Computed values

* Ag<sub>5</sub>PtNi<sub>3</sub> [Imm2]: HSE06 hybrid DFT (remark: doubtful: it includes the strain energy of another functional's geometry) E<sub>mix</sub> (ref. Ni<sub>4</sub>Ag<sub>5</sub> and Pt<sub>4</sub>Ag<sub>5</sub>, both I4/mmm) -125.8 meV atom⁻¹